Simulation summary

formula, symmetry, theory, result
LuLaCs₂S₄, "C2/m, No. 12", DFT (PBE), theoretical Eg^dir 2.348 eV
AlGa₂Sb₃, "I4̄m2, No. 119", PBE0@PBE, theoretical band-gap energy 1.30 eV